Calculated properties

crystal; symmetry; system; functional; computed E_gap [eV]
Ba2LaCu3O7; Pmmm; +1% biaxial strain in the (001) plane; WC; 0.00
AuCuSn2; Pmma; +1.5% shear strain between [100] and [001]; r²SCAN; 0.00